Calculated properties

At the PBEsol level, ordered Sn₀.₅Ge₀.₁₂₅Si₀.₃₇₅ (Cm) shows a cell volume per atom of 27.2 Å^3/atom.

According to OFR2, Ti3Sn (Pm-3m) has a cell volume per atom of 17.6 Å^3/atom.

According to PBEsol, CuRhF₆ (R3̄) has a cell volume per atom of 11.8 Å^3/atom.

At the TM level, W₃Pt (Pm3̄n) (biaxially strained by -1% in the (001) plane) shows a cell volume per atom of 15.4 Å^3/atom.

At the r2SCAN level, Mn₈N (Fm3̄m) (remark: doubtful) shows a cell volume per atom of 12.9 Å^3/atom.

According to WC, Nb₆FeRh (Pm3̄) has a cell volume per atom of 16.3 Å^3/atom.

At the r²SCAN+D3(BJ) level, C₁₆H₂₂Br₆F₂N₂Pb (P1̄) shows a cell volume per atom of 12.4 Å^3/atom.

At the MACE-MPA-0 (machine-learned potential) level, Mn8Co10NiPd (I4/mmm) (at 7.5 GPa) shows a cell volume per atom of 11.4 Å^3/atom.

According to MACE-MPA-0 (machine-learned potential), ordered PbTe₀.₅S₀.₅ (P4/mmm) has a cell volume per atom of 31.8 Å^3/atom.

According to PBEsol, Sn₃Ge₂Pb₇ (P3m1) has a cell volume per atom of 36.4 Å^3/atom.

At the r2SCAN level, Ga₂Al₄N₃As₃ (Cm) shows a cell volume per atom of 16.0 Å^3/atom.

At the PBEsol level, Zn₃BN₃ (P4/mmm) shows a cell volume per atom of 10.3 Å^3/atom.

At the HSE06 level, magnesium indium oxide (MgIn₂O₄) (Cmce) shows a cell volume per atom of 12.3 Å^3/atom.

According to r2SCAN, YFeB (P4/nmm) (remark: doubtful: it relaxed to a cell whose proportions differ from the given one's by over 8%) has a cell volume per atom of 15.9 Å^3/atom.

At the r²SCAN+D3(BJ) level, GaAl₃SbPAs₂ (Imm2) (Imm2 ordered phase, 50% dissimilar pairs) shows a cell volume per atom of 23.4 Å^3/atom.

According to MACE-MPA-0 (machine-learned potential), CrRuP (Pnma) (at a pressure of 2.5 GPa) (remark: doubtful: it relaxed to a cell whose proportions differ from the given one's by over 8%) has a cell volume per atom of 12.5 Å^3/atom.